DFT results

(201) CsNO₃ surface [Pmmn, #59] by r²SCAN+rVV10 → E_surf 0.27 J m-2
(101) LiCuZnSiS₄ surface [Pc, #7] by r²SCAN → E_surf 0.54 J m-2
(10-14) Ti₃W₁₀C₁₃ surface [R-3m, #166] by r²SCAN → E_surf 3.54 J m-2
(21-31) LaCo₂Al₉ surface [P6/mmm, #191], spin polarization neglected by PBEsol → E_surf 1.48 J m-2
(100) SrCaMgTeO₆ surface [Pc, #7] by r²SCAN → E_surf 1.44 J m-2
(0001) MnTi₆C₃O₆ surface [P-31m, #162] by r²SCAN → E_surf 0.75 J m-2
(110) La₄Te₃ surface [I-43d, #220] by r²SCAN+rVV10 → E_surf 0.94 J m-2
(100) C₃AsN₃F₈ surface [C2/c, #15] by r²SCAN+rVV10 → E_surf 0.15 J m-2